HSE06-D3(BJ) on r2SCAN+rVV10 geometries gives N2 (one molecule) on free-standing 1H-MoS2 monolayer with a V_MoS6 defect (remark: r2SCAN+rVV10 missed its lab check on the few such cases measured; the empty opening is metastable; one such state, which may not be the lowest) a ΔE_chem vs free gas of -1.96 eV.